B atom at the [1-210]-axis symmetric tilt grain boundary on the (10-13) plane of hcp Ru, 0.67 nm² per solute atom by r2SCAN (remark: this method missed its lab check) => solute trapping energy at the most stable trap site relative to an interstitial site in bulk Ru, negative if trapped -1.98 eV
O at the coincidence interface of Ru(0001) with N-terminated TiN(111), one solute atom per 1.01 nm², matched at 16:13 surface cells, rotated by 13.9°, TiN strained by 0.3% and 0.3% by PBEsol (remark: not checked against measurements; an idealized interface, with no sites tried inside the TiN) => solute trapping energy at the most stable trap site relative to an interstitial site in bulk Ru, negative if trapped -1.93 eV
boron segregated at the Ru(0001)∥O-terminated α-quartz SiO2(0001) coincidence interface, most favourable interstitial site, a single solute atom per 0.82 nm², 13:4 in-plane cell ratio, misoriented by 13.9°, SiO2 strained -0.9%/-0.9% by r2SCAN (remark: not checked against measurements; an idealized interface, with no sites tried inside the SiO2) => energy of the segregated solute minus that of the solute on an interstitial site in bulk Ru -2.93 eV
interfacial H at coincident Ru(0001)/TaN(0001) (WC type, N-terminated), substituting for Ru 2.0 Å from the interface plane, one solute atom per 1.01 nm², matched at 16:13 surface cells, rotated by 13.9°, TaN strained by 2.2% and 2.2% by r2SCAN (remark: not checked against measurements; an idealized interface, with no sites tried inside the TaN; the solute relaxes over 1 Å off that site) => energy of the segregated solute minus that of the solute on an interstitial site in bulk Ru 0.07 eV